| Compound | System | Theory | Remark | Effective U of the defect [eV] |
|---|---|---|---|---|
| an interstitial O2 molecule in amorphous InGaZnO4 of low density (5.53 g/cm³) | at a site beside a void where it rests at charge 0 as a triplet O2 molecule, with O bonded to no metal, and O bonded to no metal | HISS | a learned potential made the glass; not checked against measurements, and a related check on crystals missed; one site in one model | 0.36 |